First-principles data

According to HSE, Ru substituting for Co in Co2FeSi [Fm-3m] (1 in 16) (remark: doubtful: it includes the strain energy of another functional's geometry) has a substitutional energy of -0.20 eV.
According to HSE, Fe substituting for Ge in hexagonal-diamond Ge [P63/mmc] (1 in 48) has a substitutional energy of 3.18 eV.
According to r²SCAN, a substitutional cadmium impurity at the gallium site in TlSe-type GaInSe₂ [I4/mcm] (substituted fraction x = 1/8) has a substitutional energy of 0.80 eV.
At the r²SCAN level, a substitutional yttrium impurity at the hafnium site (site 2 of 2) in Hf₂Ni₃Pt₃ [P6₃/mmc] (substituted fraction x = 1/12) shows a substitutional energy of 0.50 eV.
According to SOGGA, a substitutional bismuth impurity at the selenium site in Hg₂SSe [I4̄2d] (substituted fraction x = 1/10) has a substitutional energy of 1.63 eV.
At the HSE level, a substitutional iron impurity at the niobium site in Nb₃S₄ [P6₃/m] (substituted fraction x = 1/12) shows a substitutional energy of 1.71 eV.
According to r²SCAN, a substitutional nickel impurity at the palladium site (site 1 of 5) in AlPd₁₄Zn [P4/mmm] (substituted fraction x = 1/28) has a substitutional energy of 0.52 eV.
According to GGA-PBEsol, a substitutional arsenic impurity at the tin site (site 3 of 4) in La₂MgSn₉ [P4/mmm] (substituted fraction x = 1/18) has a substitutional energy of 0.08 eV.
According to GGA-PBEsol, a substitutional antimony impurity at the bismuth site in BiCu₂InSe₄ [I4̄2m] (substituted fraction x = 1/4) has a substitutional energy of 0.44 eV.
According to BEEF-vdW, Na substituting for Sr in infinite-layer SrCuO2 [P4/mmm] (1 in 8) (remark: doubtful: it includes the strain energy of another functional's geometry) has a substitutional energy of 3.83 eV.
At the r²SCAN level, a substitutional indium impurity at the calcium site in calcium sulphate [I4₁/a] (substituted fraction x = 1/8) shows a substitutional energy of 6.25 eV.
At the WC level, a substitutional mercury impurity at the gold site in AuMoV₂ [P4/mmm] (substituted fraction x = 1/8) (remark: doubtful: it includes the strain energy of another functional's geometry) shows a substitutional energy of 0.18 eV.
At the r²SCAN level, Bi substituting for Si in SiP2O7 [P21/c] (1 in 4) shows a substitutional energy of 7.28 eV.
According to PBEsol+D3, a substitutional sodium impurity at the calcium site (4-fold site) in Ca₃F₂Sn [Cmcm] (substituted fraction x = 1/12) (remark: doubtful: it includes the strain energy of another functional's geometry) has a substitutional energy of 1.18 eV.
According to r²SCAN+D3(BJ)-ATM, a substitutional silver impurity at the palladium site in Nb₂Pd [P4/nmm] (substituted fraction x = 1/8) has a substitutional energy of 1.09 eV.
According to PET-OMat-S (machine-learned potential), a substitutional titanium impurity at the molybdenum site (next to 7 Mo, 6 Nb and 1 V) in Mo₃NbV [C2/c] (substituted fraction x = 1/18) has a substitutional energy of 0.01 eV.